Relaxed structures from a DFT study of these cases:
- H2 adsorbed on a full inhibitor layer of iodoethane (bound by EtI → C2H5* + I*; 2.6 per nm²) on bare Mo(110)
- the reaction C2H5* + H2 → C2H6 + H* at a full inhibitor layer of iodoethane (bound by EtI → C2H5* + I*; 2.6 per nm²) on bare Mo(110)

They can include metastable forms and reference structures, such as a clean host or a free molecule. Learned potentials proposed many of the starting structures, and made any amorphous part.

A slab (C8H22I4Mo88), relaxed in r2SCAN+rVV10 with the first 44 atoms held:
122
Lattice="12.9631 0 0 -6.1003 11.8623 0 0 0 25" pbc="T T F"
Mo 6.482 0 6
Mo 9.15 0.539 6
Mo 11.819 1.078 6
Mo 1.525 1.618 6
Mo 4.194 2.157 6
Mo 6.863 2.696 6
Mo 9.532 3.235 6
Mo -0.762 3.774 6
Mo 1.906 4.314 6
Mo 4.575 4.853 6
Mo 7.244 5.392 6
Mo -3.05 5.931 6
Mo -0.381 6.47 6
Mo 2.288 7.01 6
Mo 4.957 7.549 6
Mo 7.625 8.088 6
Mo -2.669 8.627 6
Mo 0 9.166 6
Mo 2.669 9.706 6
Mo 5.338 10.245 6
Mo -4.957 10.784 6
Mo -2.288 11.323 6
Mo 0 0 8.223
Mo 2.669 0.539 8.223
Mo 5.338 1.078 8.223
Mo 8.007 1.618 8.223
Mo 10.676 2.157 8.223
Mo 0.381 2.696 8.223
Mo 3.05 3.235 8.223
Mo 5.719 3.774 8.223
Mo 8.388 4.314 8.223
Mo -1.906 4.853 8.223
Mo 0.763 5.392 8.223
Mo 3.431 5.931 8.223
Mo 6.1 6.47 8.223
Mo 8.769 7.01 8.223
Mo -1.525 7.549 8.223
Mo 1.144 8.088 8.223
Mo 3.813 8.627 8.223
Mo 6.482 9.166 8.223
Mo -3.813 9.706 8.223
Mo -1.144 10.245 8.223
Mo 1.525 10.784 8.223
Mo 4.194 11.323 8.223
Mo 6.487 0.002 10.446
Mo 4.196 2.167 10.433
Mo 9.516 3.24 10.449
Mo -2.667 8.619 10.426
Mo 2.685 9.707 10.444
Mo 9.165 0.529 10.453
Mo 11.811 1.085 10.46
Mo 1.523 1.617 10.476
Mo 6.86 2.697 10.456
Mo -0.761 3.786 10.466
Mo 1.914 4.316 10.459
Mo 4.575 4.85 10.451
Mo 7.247 5.391 10.48
Mo -3.044 5.925 10.462
Mo -0.376 6.469 10.464
Mo 2.284 7.008 10.458
Mo 4.968 7.552 10.473
Mo 7.625 8.085 10.453
Mo -0.02 9.168 10.45
Mo 5.339 10.265 10.47
Mo -4.956 10.787 10.455
Mo -2.289 11.328 10.456
Mo 1.186 8.099 12.55
Mo 2.7 0.582 12.588
Mo 5.307 1.029 12.602
Mo 7.976 1.652 12.571
Mo 10.737 2.155 12.61
Mo 0.392 2.71 12.602
Mo 5.727 3.729 12.607
Mo -1.952 4.824 12.584
Mo 0.743 5.405 12.643
Mo 3.399 5.953 12.586
Mo 8.724 7.045 12.602
Mo 3.839 8.667 12.61
Mo 6.487 9.122 12.61
Mo -3.788 9.733 12.577
Mo -1.162 10.204 12.584
Mo 1.499 10.861 12.586
Mo 3.083 3.287 12.652
Mo 8.397 4.275 12.692
Mo 6.112 6.481 12.684
Mo -1.568 7.522 12.7
Mo 4.196 11.344 12.698
Mo 6.87 11.825 12.691
C 11.171 0.622 14.446
C 7.419 3.158 14.405
C -1.031 5.988 14.399
C 7.111 7.569 14.398
H 7.571 2.075 14.648
H -1.51 8.229 14.579
H 3.587 10.783 14.581
H 10.906 1.692 14.683
H 6.349 3.334 14.7
H -0.005 5.695 14.71
H 5.597 5.921 14.654
H 8.192 7.439 14.681
H 6.899 8.637 14.669
H 12.213 0.543 14.803
H 8.817 4.86 14.77
H -1.661 5.132 14.75
I 2.638 7.535 14.953
I -4.272 11.16 14.975
I -0.091 11.332 14.972
I 1.618 3.344 15.083
C 6.221 6.672 15.241
C -1.398 7.248 15.174
C 4.18 11.532 15.22
C 8.358 3.968 15.292
H 9.2 3.366 15.628
H -2.347 7.148 15.701
H 9.49 0.179 15.774
H 5.477 7.247 15.791
H 6.789 6.049 15.929
H -0.608 7.533 15.873
H 4.757 10.882 15.879
H 7.854 4.398 16.16
H -1.296 3.173 16.767
H 11.176 3.182 17.326

A slab (C8H22I4Mo88), relaxed in r2SCAN+rVV10 with the first 44 atoms held:
122
Lattice="12.9631 0 0 -6.1003 11.8623 0 0 0 25" pbc="T T F"
Mo 6.482 0 6
Mo 9.15 0.539 6
Mo 11.819 1.078 6
Mo 1.525 1.618 6
Mo 4.194 2.157 6
Mo 6.863 2.696 6
Mo 9.532 3.235 6
Mo -0.762 3.774 6
Mo 1.906 4.314 6
Mo 4.575 4.853 6
Mo 7.244 5.392 6
Mo -3.05 5.931 6
Mo -0.381 6.47 6
Mo 2.288 7.01 6
Mo 4.957 7.549 6
Mo 7.625 8.088 6
Mo -2.669 8.627 6
Mo 0 9.166 6
Mo 2.669 9.706 6
Mo 5.338 10.245 6
Mo -4.957 10.784 6
Mo -2.288 11.323 6
Mo 0 0 8.223
Mo 2.669 0.539 8.223
Mo 5.338 1.078 8.223
Mo 8.007 1.618 8.223
Mo 10.676 2.157 8.223
Mo 0.381 2.696 8.223
Mo 3.05 3.235 8.223
Mo 5.719 3.774 8.223
Mo 8.388 4.314 8.223
Mo -1.906 4.853 8.223
Mo 0.763 5.392 8.223
Mo 3.431 5.931 8.223
Mo 6.1 6.47 8.223
Mo 8.769 7.01 8.223
Mo -1.525 7.549 8.223
Mo 1.144 8.088 8.223
Mo 3.813 8.627 8.223
Mo 6.482 9.166 8.223
Mo -3.813 9.706 8.223
Mo -1.144 10.245 8.223
Mo 1.525 10.784 8.223
Mo 4.194 11.323 8.223
Mo 6.486 0.002 10.447
Mo 4.197 2.167 10.432
Mo 9.516 3.239 10.448
Mo -2.667 8.62 10.427
Mo 2.685 9.707 10.444
Mo 9.165 0.528 10.454
Mo 11.811 1.086 10.46
Mo 1.523 1.617 10.475
Mo 6.86 2.696 10.456
Mo -0.76 3.786 10.467
Mo 1.915 4.317 10.46
Mo 4.575 4.851 10.451
Mo 7.248 5.391 10.48
Mo -3.043 5.925 10.461
Mo -0.377 6.469 10.465
Mo 2.283 7.008 10.459
Mo 4.967 7.552 10.473
Mo 7.625 8.085 10.453
Mo -0.021 9.168 10.451
Mo 5.338 10.265 10.469
Mo -4.957 10.788 10.455
Mo -2.289 11.328 10.456
Mo 2.701 0.583 12.587
Mo 5.307 1.028 12.602
Mo 7.976 1.653 12.572
Mo 10.736 2.154 12.611
Mo 0.391 2.708 12.601
Mo 3.084 3.286 12.649
Mo 5.727 3.73 12.606
Mo -1.955 4.825 12.583
Mo 0.746 5.402 12.647
Mo 3.399 5.954 12.585
Mo 8.723 7.044 12.601
Mo 1.184 8.1 12.551
Mo 3.841 8.668 12.612
Mo 6.485 9.122 12.61
Mo -3.788 9.732 12.577
Mo -1.163 10.204 12.584
Mo 1.5 10.859 12.586
Mo 8.397 4.273 12.689
Mo 6.113 6.48 12.683
Mo -1.567 7.522 12.701
Mo 4.196 11.345 12.698
Mo 6.872 11.826 12.69
C 11.17 0.622 14.449
C 7.425 3.158 14.408
C -1.04 5.988 14.402
C 7.108 7.568 14.398
H 5.6 5.912 14.644
H -1.51 8.231 14.58
H 3.594 10.775 14.577
H 10.911 1.692 14.69
H 7.572 2.074 14.65
H 6.354 3.333 14.699
H -1.672 5.131 14.747
H -0.017 5.694 14.716
H 8.188 7.441 14.684
H 6.891 8.636 14.668
H 12.212 0.536 14.803
H 8.803 4.866 14.799
I 2.635 7.539 14.953
I -4.267 11.167 14.974
I -0.091 11.333 14.972
I 1.606 3.362 15.077
C 6.219 6.665 15.235
C -1.41 7.248 15.175
C 4.177 11.53 15.218
C 8.358 3.964 15.309
H 9.205 3.363 15.636
H -2.365 7.154 15.691
H 9.48 0.175 15.763
H 5.472 7.236 15.783
H 6.787 6.043 15.924
H -0.626 7.528 15.882
H 4.749 10.883 15.884
H 7.848 4.372 16.184
H 6.753 9.294 17.148
H 6.392 9.059 17.754

A slab (C8H20I4Mo88), relaxed in r2SCAN+rVV10 with the first 44 atoms held:
120
Lattice="12.9631 0 0 -6.1003 11.8623 0 0 0 25" pbc="T T F"
Mo 6.482 0 6
Mo 9.15 0.539 6
Mo 11.819 1.078 6
Mo 1.525 1.618 6
Mo 4.194 2.157 6
Mo 6.863 2.696 6
Mo 9.532 3.235 6
Mo -0.762 3.774 6
Mo 1.906 4.314 6
Mo 4.575 4.853 6
Mo 7.244 5.392 6
Mo -3.05 5.931 6
Mo -0.381 6.47 6
Mo 2.288 7.01 6
Mo 4.957 7.549 6
Mo 7.625 8.088 6
Mo -2.669 8.627 6
Mo 0 9.166 6
Mo 2.669 9.706 6
Mo 5.338 10.245 6
Mo -4.957 10.784 6
Mo -2.288 11.323 6
Mo 0 0 8.223
Mo 2.669 0.539 8.223
Mo 5.338 1.078 8.223
Mo 8.007 1.618 8.223
Mo 10.676 2.157 8.223
Mo 0.381 2.696 8.223
Mo 3.05 3.235 8.223
Mo 5.719 3.774 8.223
Mo 8.388 4.314 8.223
Mo -1.906 4.853 8.223
Mo 0.763 5.392 8.223
Mo 3.431 5.931 8.223
Mo 6.1 6.47 8.223
Mo 8.769 7.01 8.223
Mo -1.525 7.549 8.223
Mo 1.144 8.088 8.223
Mo 3.813 8.627 8.223
Mo 6.482 9.166 8.223
Mo -3.813 9.706 8.223
Mo -1.144 10.245 8.223
Mo 1.525 10.784 8.223
Mo 4.194 11.323 8.223
Mo 6.486 0.002 10.447
Mo 4.196 2.167 10.433
Mo 9.516 3.239 10.448
Mo -2.667 8.62 10.427
Mo 2.685 9.706 10.444
Mo 9.165 0.529 10.454
Mo 11.812 1.086 10.46
Mo 1.523 1.618 10.476
Mo 6.86 2.697 10.456
Mo -0.76 3.787 10.466
Mo 1.915 4.317 10.46
Mo 4.575 4.851 10.451
Mo 7.248 5.391 10.479
Mo -3.044 5.925 10.461
Mo -0.376 6.47 10.465
Mo 2.284 7.009 10.459
Mo 4.967 7.551 10.473
Mo 7.625 8.085 10.453
Mo -0.021 9.168 10.451
Mo 5.339 10.266 10.47
Mo -4.957 10.787 10.455
Mo -2.29 11.328 10.456
Mo 2.701 0.582 12.588
Mo 5.307 1.029 12.601
Mo 7.976 1.652 12.572
Mo 10.736 2.153 12.61
Mo 0.391 2.709 12.602
Mo 5.727 3.729 12.607
Mo -1.954 4.825 12.583
Mo 0.746 5.403 12.646
Mo 3.402 5.953 12.585
Mo 8.725 7.044 12.6
Mo 1.185 8.1 12.55
Mo 3.84 8.667 12.613
Mo 6.487 9.121 12.611
Mo -3.788 9.732 12.577
Mo -1.163 10.203 12.584
Mo 1.5 10.859 12.586
Mo 3.084 3.288 12.653
Mo 8.398 4.273 12.69
Mo 6.113 6.48 12.683
Mo -1.566 7.521 12.701
Mo 4.197 11.344 12.696
Mo 6.871 11.825 12.691
C 11.17 0.621 14.447
C 7.425 3.157 14.407
C -1.04 5.985 14.402
C 7.111 7.567 14.397
H 7.571 2.072 14.649
H -1.51 8.227 14.581
H 3.603 10.766 14.578
H 10.91 1.69 14.689
H 6.354 3.333 14.699
H -1.672 5.129 14.747
H -0.017 5.689 14.716
H 5.598 5.919 14.653
H 8.193 7.436 14.68
H 6.9 8.635 14.67
H 12.212 0.536 14.803
H 8.81 4.86 14.797
I 2.634 7.52 14.952
I -4.274 11.163 14.972
I -0.093 11.332 14.972
I 1.603 3.348 15.081
C 6.224 6.668 15.241
C -1.409 7.245 15.175
C 4.176 11.529 15.218
C 8.36 3.962 15.308
H 9.205 3.357 15.636
H -2.364 7.15 15.691
H 9.474 0.174 15.755
H 5.481 7.241 15.794
H 6.795 6.043 15.924
H -0.625 7.525 15.883
H 4.748 10.89 15.892
H 7.851 4.373 16.183

A slab (C6H16I4Mo88), relaxed in r2SCAN+rVV10 with the first 44 atoms held:
114
Lattice="12.9631 0 0 -6.1003 11.8623 0 0 0 25" pbc="T T F"
Mo 6.482 0 6
Mo 9.15 0.539 6
Mo 11.819 1.078 6
Mo 1.525 1.618 6
Mo 4.194 2.157 6
Mo 6.863 2.696 6
Mo 9.532 3.235 6
Mo -0.762 3.774 6
Mo 1.906 4.314 6
Mo 4.575 4.853 6
Mo 7.244 5.392 6
Mo -3.05 5.931 6
Mo -0.381 6.47 6
Mo 2.288 7.01 6
Mo 4.957 7.549 6
Mo 7.625 8.088 6
Mo -2.669 8.627 6
Mo 0 9.166 6
Mo 2.669 9.706 6
Mo 5.338 10.245 6
Mo -4.957 10.784 6
Mo -2.288 11.323 6
Mo 0 0 8.223
Mo 2.669 0.539 8.223
Mo 5.338 1.078 8.223
Mo 8.007 1.618 8.223
Mo 10.676 2.157 8.223
Mo 0.381 2.696 8.223
Mo 3.05 3.235 8.223
Mo 5.719 3.774 8.223
Mo 8.388 4.314 8.223
Mo -1.906 4.853 8.223
Mo 0.763 5.392 8.223
Mo 3.431 5.931 8.223
Mo 6.1 6.47 8.223
Mo 8.769 7.01 8.223
Mo -1.525 7.549 8.223
Mo 1.144 8.088 8.223
Mo 3.813 8.627 8.223
Mo 6.482 9.166 8.223
Mo -3.813 9.706 8.223
Mo -1.144 10.245 8.223
Mo 1.525 10.784 8.223
Mo 4.194 11.323 8.223
Mo 9.158 0.523 10.436
Mo 11.807 1.1 10.44
Mo 4.198 2.167 10.429
Mo 4.577 4.85 10.443
Mo -2.666 8.627 10.425
Mo 2.679 9.697 10.448
Mo 6.489 -0.001 10.457
Mo 1.525 1.621 10.476
Mo 6.86 2.696 10.459
Mo 9.517 3.226 10.453
Mo -0.749 3.788 10.481
Mo 1.912 4.313 10.468
Mo 7.244 5.39 10.48
Mo -3.044 5.927 10.46
Mo -0.381 6.471 10.463
Mo 2.281 7.007 10.458
Mo 4.967 7.554 10.481
Mo 7.629 8.087 10.456
Mo -0.022 9.171 10.453
Mo 5.335 10.257 10.46
Mo -4.961 10.791 10.452
Mo -2.285 11.331 10.457
Mo 1.168 8.082 12.543
Mo 2.717 0.579 12.599
Mo 5.312 1.027 12.607
Mo 8.026 1.639 12.591
Mo 10.706 2.151 12.587
Mo 0.341 2.663 12.617
Mo 3.088 3.279 12.639
Mo 5.731 3.718 12.608
Mo -1.964 4.833 12.573
Mo 3.414 5.957 12.573
Mo 8.715 7.066 12.589
Mo -3.785 9.751 12.58
Mo -1.159 10.201 12.588
Mo 1.515 10.851 12.614
Mo 4.212 11.342 12.591
Mo -6.071 11.844 12.633
Mo 8.389 4.28 12.69
Mo 0.767 5.39 12.687
Mo 6.099 6.479 12.68
Mo -1.565 7.524 12.7
Mo 3.804 8.672 12.653
Mo 6.485 9.145 12.656
H 4.92 9.805 13.729
C 7.428 3.153 14.404
C -1.084 5.992 14.404
C 7.133 7.543 14.402
H -1.551 8.231 14.591
H 7.6 2.074 14.655
H 6.359 3.318 14.708
H 8.831 4.865 14.73
H -1.719 5.132 14.735
H -0.069 5.692 14.733
H 5.581 5.924 14.651
H 8.208 7.355 14.677
H 6.982 8.607 14.704
I 2.568 7.47 14.944
I -4.467 11.228 14.942
I 1.583 3.416 15.035
I -0.113 11.336 14.97
C 6.203 6.676 15.237
C -1.457 7.249 15.182
C 8.371 3.982 15.271
H 9.212 3.383 15.617
H -2.417 7.155 15.688
H 5.461 7.282 15.755
H -0.679 7.519 15.9
H 6.738 6.056 15.953
H 7.869 4.435 16.128

A slab (C8H20I4Mo88), relaxed in r2SCAN+rVV10 with the first 44 atoms held:
120
Lattice="12.9631 0 0 -6.1003 11.8623 0 0 0 25" pbc="T T F"
Mo 6.482 0 6
Mo 9.15 0.539 6
Mo 11.819 1.078 6
Mo 1.525 1.618 6
Mo 4.194 2.157 6
Mo 6.863 2.696 6
Mo 9.532 3.235 6
Mo -0.762 3.774 6
Mo 1.906 4.314 6
Mo 4.575 4.853 6
Mo 7.244 5.392 6
Mo -3.05 5.931 6
Mo -0.381 6.47 6
Mo 2.288 7.01 6
Mo 4.957 7.549 6
Mo 7.625 8.088 6
Mo -2.669 8.627 6
Mo 0 9.166 6
Mo 2.669 9.706 6
Mo 5.338 10.245 6
Mo -4.957 10.784 6
Mo -2.288 11.323 6
Mo 0 0 8.223
Mo 2.669 0.539 8.223
Mo 5.338 1.078 8.223
Mo 8.007 1.618 8.223
Mo 10.676 2.157 8.223
Mo 0.381 2.696 8.223
Mo 3.05 3.235 8.223
Mo 5.719 3.774 8.223
Mo 8.388 4.314 8.223
Mo -1.906 4.853 8.223
Mo 0.763 5.392 8.223
Mo 3.431 5.931 8.223
Mo 6.1 6.47 8.223
Mo 8.769 7.01 8.223
Mo -1.525 7.549 8.223
Mo 1.144 8.088 8.223
Mo 3.813 8.627 8.223
Mo 6.482 9.166 8.223
Mo -3.813 9.706 8.223
Mo -1.144 10.245 8.223
Mo 1.525 10.784 8.223
Mo 4.194 11.323 8.223
Mo 6.486 0.002 10.448
Mo 4.198 2.167 10.434
Mo 9.517 3.237 10.449
Mo 4.571 4.847 10.442
Mo -2.666 8.619 10.428
Mo 2.684 9.707 10.444
Mo 9.164 0.528 10.455
Mo 11.811 1.085 10.46
Mo 1.524 1.618 10.476
Mo 6.862 2.697 10.453
Mo -0.76 3.786 10.467
Mo 1.916 4.319 10.463
Mo 7.245 5.389 10.476
Mo -3.045 5.924 10.462
Mo -0.376 6.47 10.465
Mo 2.283 7.01 10.456
Mo 4.965 7.548 10.471
Mo 7.626 8.088 10.452
Mo -0.021 9.169 10.452
Mo 5.339 10.265 10.469
Mo -4.959 10.786 10.457
Mo -2.29 11.327 10.456
Mo 2.701 0.582 12.588
Mo 5.306 1.03 12.598
Mo 7.977 1.653 12.574
Mo 10.735 2.155 12.611
Mo 0.391 2.705 12.6
Mo 3.085 3.289 12.648
Mo 5.733 3.745 12.609
Mo -1.949 4.823 12.584
Mo 0.75 5.403 12.646
Mo 3.426 5.958 12.594
Mo 8.716 7.045 12.6
Mo 1.188 8.098 12.554
Mo 3.842 8.663 12.612
Mo 6.485 9.109 12.615
Mo -3.786 9.732 12.576
Mo -1.162 10.203 12.586
Mo 1.5 10.858 12.586
Mo 8.392 4.277 12.696
Mo 6.106 6.482 12.651
Mo -1.564 7.521 12.698
Mo 4.195 11.344 12.7
Mo 6.87 11.826 12.69
C 11.166 0.624 14.449
C 7.396 3.178 14.399
C -1.038 5.986 14.4
C 7.091 7.556 14.404
H 8.202 7.431 14.608
H -1.52 8.225 14.581
H 6.956 8.654 14.625
H 3.591 10.774 14.575
H 10.898 1.692 14.691
H 7.58 2.103 14.657
H 6.32 3.332 14.687
H 8.843 4.868 14.686
H -1.664 5.124 14.745
H -0.014 5.698 14.716
H 12.208 0.544 14.805
I 2.654 7.509 14.947
I -4.275 11.169 14.97
I -0.089 11.339 14.971
I 1.602 3.363 15.073
H 5.92 5.849 15.192
C -1.418 7.243 15.174
C 4.177 11.527 15.217
C 8.305 4.045 15.26
C 6.325 6.821 15.517
H 9.103 3.461 15.718
H -2.376 7.142 15.684
H 9.481 0.167 15.769
H 5.475 7.419 15.838
H -0.64 7.524 15.888
H 4.755 10.878 15.877
H 7.756 4.594 16.024
H 6.962 6.63 16.386

A slab (C6H16I4Mo88), relaxed in r2SCAN+rVV10 with the first 44 atoms held:
114
Lattice="12.9631 0 0 -6.1003 11.8623 0 0 0 25" pbc="T T F"
Mo 6.482 0 6
Mo 9.15 0.539 6
Mo 11.819 1.078 6
Mo 1.525 1.618 6
Mo 4.194 2.157 6
Mo 6.863 2.696 6
Mo 9.532 3.235 6
Mo -0.762 3.774 6
Mo 1.906 4.314 6
Mo 4.575 4.853 6
Mo 7.244 5.392 6
Mo -3.05 5.931 6
Mo -0.381 6.47 6
Mo 2.288 7.01 6
Mo 4.957 7.549 6
Mo 7.625 8.088 6
Mo -2.669 8.627 6
Mo 0 9.166 6
Mo 2.669 9.706 6
Mo 5.338 10.245 6
Mo -4.957 10.784 6
Mo -2.288 11.323 6
Mo 0 0 8.223
Mo 2.669 0.539 8.223
Mo 5.338 1.078 8.223
Mo 8.007 1.618 8.223
Mo 10.676 2.157 8.223
Mo 0.381 2.696 8.223
Mo 3.05 3.235 8.223
Mo 5.719 3.774 8.223
Mo 8.388 4.314 8.223
Mo -1.906 4.853 8.223
Mo 0.763 5.392 8.223
Mo 3.431 5.931 8.223
Mo 6.1 6.47 8.223
Mo 8.769 7.01 8.223
Mo -1.525 7.549 8.223
Mo 1.144 8.088 8.223
Mo 3.813 8.627 8.223
Mo 6.482 9.166 8.223
Mo -3.813 9.706 8.223
Mo -1.144 10.245 8.223
Mo 1.525 10.784 8.223
Mo 4.194 11.323 8.223
Mo 6.484 0.006 10.448
Mo 4.189 2.168 10.433
Mo 9.517 3.246 10.438
Mo -2.662 8.621 10.432
Mo 2.689 9.705 10.439
Mo 9.159 0.543 10.469
Mo 11.81 1.082 10.461
Mo 1.518 1.609 10.468
Mo 6.862 2.69 10.451
Mo -0.766 3.783 10.47
Mo 1.912 4.312 10.464
Mo 4.582 4.848 10.451
Mo 7.254 5.406 10.459
Mo -3.032 5.935 10.46
Mo -0.373 6.467 10.469
Mo 2.286 7.013 10.456
Mo 4.964 7.549 10.478
Mo 7.625 8.088 10.454
Mo -0.02 9.168 10.456
Mo 5.342 10.267 10.472
Mo -4.954 10.786 10.455
Mo -2.283 11.334 10.466
Mo 2.707 0.584 12.588
Mo 5.348 1.09 12.611
Mo 8.005 1.668 12.576
Mo 10.696 2.159 12.637
Mo 0.377 2.714 12.602
Mo 5.73 3.776 12.573
Mo 8.389 4.292 12.584
Mo -1.981 4.828 12.61
Mo 0.731 5.397 12.645
Mo 3.409 5.974 12.613
Mo 8.752 7.043 12.613
Mo 1.203 8.093 12.559
Mo 3.858 8.665 12.615
Mo 6.497 9.111 12.616
Mo -3.78 9.724 12.577
Mo -1.15 10.22 12.589
Mo 1.511 10.833 12.566
Mo 3.037 3.266 12.654
Mo 6.155 6.485 12.697
Mo -1.545 7.531 12.708
Mo 4.206 11.342 12.703
Mo 6.874 11.837 12.688
H 4.173 4.42 13.661
C 11.177 0.618 14.45
C -1.031 5.999 14.395
C 7.168 7.511 14.422
H -1.482 8.246 14.577
H 3.588 10.78 14.574
H 10.91 1.685 14.7
H -1.687 5.154 14.737
H -0.013 5.685 14.711
H 5.658 5.87 14.652
H 8.26 7.412 14.68
H 6.922 8.563 14.716
H 12.219 0.535 14.805
I -0.019 11.441 14.941
I 2.684 7.545 14.962
I -4.256 11.16 14.969
I 1.503 3.302 15.096
C -1.381 7.261 15.172
C 4.185 11.522 15.217
C 6.349 6.54 15.255
H -2.331 7.172 15.698
H 9.499 0.169 15.775
H 6.978 5.833 15.795
H 5.665 7.051 15.936
H -0.587 7.536 15.869
H 4.761 10.864 15.87

A slab (C6H16I4Mo88), relaxed in r2SCAN+rVV10 with the first 44 atoms held:
114
Lattice="12.9631 0 0 -6.1003 11.8623 0 0 0 25" pbc="T T F"
Mo 6.482 0 6
Mo 9.15 0.539 6
Mo 11.819 1.078 6
Mo 1.525 1.618 6
Mo 4.194 2.157 6
Mo 6.863 2.696 6
Mo 9.532 3.235 6
Mo -0.762 3.774 6
Mo 1.906 4.314 6
Mo 4.575 4.853 6
Mo 7.244 5.392 6
Mo -3.05 5.931 6
Mo -0.381 6.47 6
Mo 2.288 7.01 6
Mo 4.956 7.549 6
Mo 7.625 8.088 6
Mo -2.669 8.627 6
Mo 0 9.166 6
Mo 2.669 9.706 6
Mo 5.338 10.245 6
Mo -4.956 10.784 6
Mo -2.288 11.323 6
Mo 0 0 8.223
Mo 2.669 0.539 8.223
Mo 5.338 1.078 8.223
Mo 8.007 1.618 8.223
Mo 10.676 2.157 8.223
Mo 0.381 2.696 8.223
Mo 3.05 3.235 8.223
Mo 5.719 3.774 8.223
Mo 8.388 4.314 8.223
Mo -1.906 4.853 8.223
Mo 0.763 5.392 8.223
Mo 3.431 5.931 8.223
Mo 6.1 6.47 8.223
Mo 8.769 7.01 8.223
Mo -1.525 7.549 8.223
Mo 1.144 8.088 8.223
Mo 3.813 8.627 8.223
Mo 6.482 9.166 8.223
Mo -3.813 9.706 8.223
Mo -1.144 10.245 8.223
Mo 1.525 10.784 8.223
Mo 4.194 11.323 8.223
Mo 6.483 0 10.447
Mo 4.189 2.162 10.433
Mo 9.52 3.246 10.435
Mo -2.665 8.617 10.432
Mo 2.688 9.706 10.439
Mo 9.157 0.543 10.468
Mo 11.812 1.081 10.463
Mo 1.52 1.611 10.476
Mo 6.854 2.694 10.46
Mo -0.763 3.781 10.471
Mo 1.907 4.313 10.457
Mo 4.581 4.848 10.452
Mo 7.256 5.407 10.451
Mo -3.03 5.933 10.459
Mo -0.375 6.464 10.469
Mo 2.284 7.008 10.461
Mo 4.966 7.549 10.471
Mo 7.625 8.089 10.454
Mo -0.021 9.168 10.455
Mo 5.338 10.266 10.473
Mo -4.954 10.785 10.455
Mo -2.282 11.331 10.467
Mo 2.682 0.558 12.583
Mo 5.351 1.083 12.645
Mo 8.022 1.667 12.571
Mo 10.705 2.158 12.639
Mo 0.387 2.703 12.612
Mo 5.736 3.781 12.567
Mo 8.401 4.284 12.581
Mo -1.972 4.83 12.613
Mo 0.74 5.39 12.638
Mo 3.399 5.96 12.589
Mo 8.738 7.027 12.614
Mo 1.193 8.103 12.558
Mo 3.845 8.661 12.615
Mo 6.487 9.099 12.619
Mo -3.788 9.718 12.579
Mo -1.162 10.216 12.591
Mo 1.499 10.842 12.57
Mo 3.04 3.276 12.66
Mo 6.128 6.459 12.69
Mo -1.55 7.53 12.706
Mo 4.204 11.336 12.701
Mo 6.862 11.825 12.694
H 4.668 2.645 13.692
C 11.175 0.614 14.449
C -1.031 6.001 14.398
C 7.146 7.483 14.422
H 5.623 5.83 14.606
H -1.508 8.245 14.575
H 3.583 10.777 14.57
H 10.9 1.68 14.697
H -1.687 5.155 14.739
H -0.013 5.692 14.714
H 8.235 7.372 14.681
H 6.902 8.529 14.73
H 12.215 0.537 14.812
I 2.678 7.523 14.959
I -4.276 11.144 14.977
I -0.036 11.375 14.956
I 1.571 3.33 15.098
C 6.318 6.497 15.226
C -1.391 7.262 15.171
C 4.18 11.519 15.214
H -2.338 7.165 15.701
H 9.493 0.167 15.77
H 6.939 5.777 15.758
H 5.626 6.993 15.908
H -0.596 7.548 15.863
H 4.754 10.86 15.867
